Crystal, Symmetry, Functional, Result
Na2MnGeS4, I-4, DFT-LDA, net spin moment 0.00 μB per atom
triclinic GeN₂OSi, P1, DFT (PBEsol), calculated electronic band gap 3.44 eV